{"compound": "MgSiO3 post-perovskite", "space_group": "Cmcm", "system": "-1.2% uniaxial strain along [100]", "method": "r²SCAN", "remark": "doubtful", "hole eff. mass (directional harmonic avg.) [m_0]": 1.204}
{"compound": "BaRhO₆Cl", "space_group": "P312", "method": "GGA-PBEsol", "remark": "doubtful: two programs disagree under PBEsol", "hole eff. mass (directional harmonic avg.) [m_0]": 1.973}
{"compound": "C₇H₆FN₃O₄S₂", "space_group": "P1", "method": "rVV10", "remark": "doubtful", "hole eff. mass (directional harmonic avg.) [m_0]": 5.687}
{"compound": "Cu₆V₂S₄TeSe₃", "space_group": "Cm", "method": "r²SCAN", "hole eff. mass (directional harmonic avg.) [m_0]": 0.575}
{"compound": "C₂H₈IN", "space_group": "C2/m", "system": "pressurized to 3 GPa", "method": "mTASK", "remark": "doubtful", "hole eff. mass (directional harmonic avg.) [m_0]": 3.078}
{"compound": "B₅SbAs₄", "space_group": "R3m", "method": "GFN1-xTB (tight binding)", "hole eff. mass (directional harmonic avg.) [m_0]": 0.225}
{"compound": "Cs₂GeCl₃Br", "space_group": "I4mm", "method": "r²SCAN", "hole eff. mass (directional harmonic avg.) [m_0]": 0.236}
{"compound": "Rh₄Sb₄SeS₃", "space_group": "R3", "system": "(0001) biaxial strain, ε = +3%", "method": "LDA", "hole eff. mass (directional harmonic avg.) [m_0]": 0.407}
{"compound": "MgIn2Se2S2", "space_group": "C2", "method": "MS2", "hole eff. mass (directional harmonic avg.) [m_0]": 0.534}
{"compound": "C₄H₄N₈O₂", "space_group": "P2₁/c", "system": "-1.2% uniaxial deformation along [001]", "method": "r²SCAN+D3(BJ)", "hole eff. mass (directional harmonic avg.) [m_0]": 2.965, "strain energy [meV/atom]": 0.005, "applied uniaxial stress (σ > 0 for tension) [GPa]": -0.038}
{"compound": "Cd₂Zn₄S₅Te", "space_group": "P3", "system": "(0001) biaxial strain, ε_∥ = -4.5%, ε_⊥ = 0", "method": "r²SCAN", "hole eff. mass (directional harmonic avg.) [m_0]": 0.423, "strain energy [meV/atom]": 50.08, "average in-plane stress (tensile positive) [GPa]": -8.325}
{"compound": "Cd₂Mg₃S₃Se₂", "space_group": "Imm2", "system": "(010) biaxial strain, ε_∥ = +1.6%, ε_⊥ = 0", "method": "BEEF-vdW", "hole eff. mass (directional harmonic avg.) [m_0]": 0.526}
{"compound": "B₂S₂O₉", "space_group": "C2", "system": "pressurized to 3 GPa", "method": "r²SCAN+D3(BJ)", "hole eff. mass (directional harmonic avg.) [m_0]": 2.310}
{"compound": "α-NiMoO₄", "system": "(100) biaxial strain, ε = +2.4%", "method": "r²SCAN+rVV10", "remark": "doubtful", "hole eff. mass (directional harmonic avg.) [m_0]": 3.669}
{"compound": "Cs8SeSTe2", "space_group": "P2/m", "system": "on the lattice of Rb8SeSTe2", "method": "r²SCAN+rVV10", "remark": "doubtful", "hole eff. mass (directional harmonic avg.) [m_0]": 1.794}
{"compound": "Cs4CuAuAs2", "space_group": "C2/m", "method": "r²SCAN", "hole eff. mass (directional harmonic avg.) [m_0]": 1.060}